First-principles data

When a Zn atom (bonded to 5 O at 1.99 to 2.25 Å) in amorphous oxide with a metal composition of In:Ga:Zn = 1:3:6 (sample 2, generated by quenching, no defect introduced) is calculated with LAK on r2SCAN geometries (remark: such values missed their lab check; a learned potential made the glass), the ⁶⁷Zn C_Q is 14.0 MHz.